Calculated properties

Compound & Space group & Case & Functional & Result \\
\hline
hexagonal AlMo & P6$_3$/mmc, No. 194 & constrained to the TaAl lattice & r2SCAN & mean distance to the nearest neighbour 2.857 Å; mean distance from the Mo site to its 12 nearest neighbours 2.890 Å \\
orthorhombic Co$_3$LaPd$_2$ & Cmmm, No. 65 & uniaxially strained by -3% along [010], zero transverse strain & r2SCAN & mean distance to the nearest neighbour 2.512 Å; shortest distance from Co to its first shell of neighbours 2.338 Å; longest distance from Co to its first shell of neighbours 2.630 Å \\